[r²SCAN-D4//ωB97X-D3(BJ)] product complex of the gas-phase protolysis Nb((CH3)3CN)(N(CH3)2)3 + H2O2 → Nb((CH3)3CN)(N(CH3)2)2(OOH) + HN(CH3)2, singlet spin state (remark: not checked against measurements): ΔH(298 K) relative to separated reactants = -138.1 kJ/mol
[r²SCAN-D4//ωB97X-D3(BJ)] the reactant complex of the gas-phase protolysis Rh(hfac)(CO)2 + N2H4 → Rh(NH2NH)(CO)2 + Hhfac, singlet; Hhfac: hexafluoroacetylacetone (enol), hfac: hexafluoroacetylacetonate (remark: not checked against measurements): ΔH(298 K) relative to separated reactants = -33.7 kJ/mol
[PBE0-D3(BJ)//ωB97X-D3(BJ)] reactant complex of the gas-phase abstraction Cu(P(CH3)3)(acac) + Cl → Cu(P(CH2)(CH3)2)(acac) + HCl, doublet; acac: acetylacetonate (remark: not checked against measurements): ΔH(298 K) relative to separated reactants = -240.2 kJ/mol
[PBE0-D3(BJ)//ωB97X-D3(BJ)] the product complex of the gas-phase ligand exchange Rh(C2H4)2(acac) + SiH2Cl2 → Rh(C2H4)2Cl + SiH2ClOC(CH3)(CHC(CH3)(O)), singlet; acac: acetylacetonate (remark: not checked against measurements): ΔH(298 K) relative to separated reactants = -35.2 kJ/mol
[r²SCAN-D4//ωB97X-D3(BJ)] product-side complex on the gas-phase ligand-exchange pathway from Mo(CH3)Cl3 + Al(CH3)3 to Mo(CH3)2Cl2 + Al(CH3)2Cl, in the S = 1 spin state (remark: not checked against measurements): ΔH(298 K) relative to separated reactants = -130.1 kJ/mol
[ωB97M-V//ωB97X-D3(BJ)] reactant complex of the gas-phase ligand exchange Ir(Me-amd)(CO)2 + SiH2Cl2 → IrCl(CO)2 + SiH2ClN(C(CH3)(NCH3))(CH3), singlet; Me-amd: N,N'-dimethylacetamidinate (remark: not checked against measurements): ΔH(298 K) relative to separated reactants = -26.8 kJ/mol
[r²SCAN-D4//ωB97X-D3(BJ)] reactant complex of the gas-phase oxidative addition Rh(EtCp)(CO) + PH3 → RhH(EtCp)(PH2)(CO), singlet spin state (remark: not checked against measurements): ΔH(298 K) relative to separated reactants = -205.5 kJ/mol
[PW6B95-D3(BJ)//ωB97X-D3(BJ)] product complex for the gas-phase abstraction reaction B(CH3)3 + NH2 → B(CH2)(CH3)2 + NH3, multiplicity: doublet (remark: not checked against measurements): ΔH(298 K) relative to separated reactants = -82.6 kJ/mol
[r²SCAN-D4//ωB97X-D3(BJ)] pre-reaction complex for the gas-phase abstraction reaction W(CH3)6 + O → W(CH2)(CH3)5 + OH, in the S = 1 spin state (remark: not checked against measurements): ΔH(298 K) relative to separated reactants = -7.6 kJ/mol
[ωB97M-V//ωB97X-D3(BJ)] an intermediate of the gas-phase ligand exchange CoCl2 + Al(C2H5)3 → Co(C2H5)Cl + Al(C2H5)2Cl, quartet, with both the old and the new bonds (remark: not checked against measurements): ΔH(298 K) relative to separated reactants = -133.2 kJ/mol
[PW6B95-D3(BJ)//ωB97X-D3(BJ)] intermediate of the gas-phase ligand exchange Rh(EtCp)(cod) + AlCl3 → Rh(cod)Cl + Al(EtCp)Cl2, singlet, with both the old and the new bonds; cod: 1,5-cyclooctadiene (remark: not checked against measurements): ΔH(298 K) relative to separated reactants = -54.0 kJ/mol
[PBE0-D3(BJ)//ωB97X-D3(BJ)] reactant complex of the gas-phase abstraction Rh(EtCp)(cod) + CH3 → Rh(cyclo[CH2CH2CHCHCH2CHCHCH])(EtCp) + CH4, doublet; cod: 1,5-cyclooctadiene (remark: not checked against measurements): ΔH(298 K) relative to separated reactants = -2.8 kJ/mol
[r²SCAN-D4//ωB97X-D3(BJ)] the reactant complex of the gas-phase ligand exchange TiH3I + BH3 → TiH4 + BH2I, singlet (remark: not checked against measurements): ΔH(298 K) relative to separated reactants = -262.3 kJ/mol
[PW6B95-D3(BJ)//ωB97X-D3(BJ)] Ga(CH3)3·CH3CH(CH3)OH adduct preceding gas-phase protolysis to Ga(CH3CH(CH3)O)(CH3)2 and CH4, singlet spin state (remark: not checked against measurements): ΔH(298 K) relative to separated reactants = -50.9 kJ/mol
[PW6B95-D3(BJ)//ωB97X-D3(BJ)] an intermediate of the gas-phase silylation Pt(acac)2 + SiHCl3 → Pt(SiCl3)(acac) + Hacac, singlet, whose only reacting bonds are the old Pt-O and the new Pt-Si; Hacac: acetylacetone (enol), acac: acetylacetonate (remark: not checked against measurements): ΔH(298 K) relative to separated reactants = -48.1 kJ/mol
[ωB97M-V//ωB97X-D3(BJ)] the reactant complex of the gas-phase ligand exchange RhH2Cl + BH3 → RhH3 + BH2Cl, singlet (remark: not checked against measurements): ΔH(298 K) relative to separated reactants = -166.7 kJ/mol
[r²SCAN-D4//ωB97X-D3(BJ)] pre-reactive complex in the gas-phase insertion reaction of SiH2I2 with GeH2 to give GeH2ISiH2I, singlet spin state (remark: not checked against measurements): ΔH(298 K) relative to separated reactants = -57.6 kJ/mol
[PBE0-D3(BJ)//ωB97X-D3(BJ)] reactant adduct in the vapor-phase ligand-exchange step WH(CH3)5 + AlH3 → WH2(CH3)4 + AlH2(CH3), singlet spin state (remark: not checked against measurements): ΔH(298 K) relative to separated reactants = -136.5 kJ/mol
[r²SCAN-D4//ωB97X-D3(BJ)] the reactant complex of the gas-phase ligand exchange TiCpCl3 + AlH3 → TiHCl3 + AlH2Cp, singlet (remark: not checked against measurements): ΔH(298 K) relative to separated reactants = -92.2 kJ/mol
[PW6B95-D3(BJ)//ωB97X-D3(BJ)] reactant adduct in the vapor-phase ligand-exchange step TaH2F3 + AlH3 → TaH3F2 + AlH2F, singlet spin state (remark: not checked against measurements): ΔH(298 K) relative to separated reactants = -138.8 kJ/mol
[PBE0-D3(BJ)//ωB97X-D3(BJ)] ScClF2···HF precursor complex on the gas-phase protolysis pathway to ScF3 + HCl, singlet spin state (remark: not checked against measurements): ΔH(298 K) relative to separated reactants = -77.5 kJ/mol
[PW6B95-D3(BJ)//ωB97X-D3(BJ)] reactant adduct in the vapor-phase ligand-exchange step SnH2Cl2 + BH3 → SnH3Cl + BH2Cl, singlet spin state (remark: not checked against measurements): ΔH(298 K) relative to separated reactants = -60.8 kJ/mol
[ωB97M-V//ωB97X-D3(BJ)] HfF4···H2O2 precursor complex on the gas-phase protolysis pathway to Hf(OOH)F3 + HF, singlet spin state (remark: not checked against measurements): ΔH(298 K) relative to separated reactants = -72.7 kJ/mol
[ωB97M-V//ωB97X-D3(BJ)] Nb(CH3)3Cl2···HCOOH precursor complex on the gas-phase protolysis pathway to Nb(HCOO)(CH3)2Cl2 + CH4, singlet spin state (remark: not checked against measurements): ΔH(298 K) relative to separated reactants = -35.4 kJ/mol
[PBE0-D3(BJ)//ωB97X-D3(BJ)] product complex of the gas-phase ligand exchange PtH(CH3)2Cp + AlH3 → PtH2(CH3)Cp + AlH2(CH3), singlet spin state (remark: not checked against measurements): ΔH(298 K) relative to separated reactants = -119.1 kJ/mol
[PW6B95-D3(BJ)//ωB97X-D3(BJ)] product-side complex on the gas-phase ligand-exchange pathway from RuHCl3 + SiH4 to RuH2Cl2 + SiH3Cl, singlet spin state (remark: not checked against measurements; a ground state's spin is unsure): ΔH(298 K) relative to separated reactants = -129.1 kJ/mol
[ωB97M-V//ωB97X-D3(BJ)] product complex of the gas-phase protolysis W((CH3)3CN)2(N(CH3)2)2 + HCOOH → W((CH3)3CN)2(N(CH3)2)(HCOO) + HN(CH3)2, singlet spin state (remark: not checked against measurements): ΔH(298 K) relative to separated reactants = -108.6 kJ/mol
[PW6B95-D3(BJ)//ωB97X-D3(BJ)] reactant adduct in the vapor-phase ligand-exchange step WH2Cl4 + BH3 → WH3Cl3 + BH2Cl, singlet spin state (remark: not checked against measurements): ΔH(298 K) relative to separated reactants = -94.4 kJ/mol
[r²SCAN-D4//ωB97X-D3(BJ)] Sn(CH3O)Cl···CH3OH precursor complex on the gas-phase protolysis pathway to Sn(CH3O)2 + HCl, singlet spin state (remark: not checked against measurements): ΔH(298 K) relative to separated reactants = -59.9 kJ/mol
[PW6B95-D3(BJ)//ωB97X-D3(BJ)] reactant adduct in the vapor-phase ligand-exchange step ReF6 + TiCl4 → ReClF5 + TiCl3F, multiplicity: doublet (remark: not checked against measurements; strong spin-orbit coupling is left out): ΔH(298 K) relative to separated reactants = -11.1 kJ/mol
[PW6B95-D3(BJ)//ωB97X-D3(BJ)] an intermediate of the gas-phase ligand exchange Ir(hfac)(CO)2 + AlCl3 → IrCl(CO)2 + Al(hfac)Cl2, singlet, with both the old and the new bonds; hfac: hexafluoroacetylacetonate (remark: not checked against measurements): ΔH(298 K) relative to separated reactants = -97.7 kJ/mol
[ωB97M-V//ωB97X-D3(BJ)] pre-reaction complex for the gas-phase abstraction reaction RhH(PF3)4 + Cl → Rh(PF3)4 + HCl, multiplicity: doublet (remark: not checked against measurements): ΔH(298 K) relative to separated reactants = -120.1 kJ/mol